intermetallic TaVRu2 in P4/mmm | r2SCAN | min. optical phonon freq. at Γ (imag. as negative) 108.1 cm^-1
LaMoN2 in P4/mmm | PBEsol | min. optical phonon freq. at Γ (imag. as negative) 157.3 cm^-1